Simulation summary

formula	space group	case	theory	result
Ir7Nb5	Pmm2	under 12 GPa pressure	r²SCAN	lattice parameter a 2.789 Å; b-axis length 13.54 Å; cell parameter along the c axis 4.771 Å; volumetric mass density 16.69 g/cm³; average nearest-neighbor distance 2.720 Å; shortest Ir–neighbor distance in the first coordination shell 2.696 Å
BaCa2GaO4F	I4/mcm	-	HSE06	lattice parameter a 6.657 Å; cell parameter along the c axis 11.15 Å; volumetric mass density 4.976 g/cm³; average nearest-neighbor distance 2.134 Å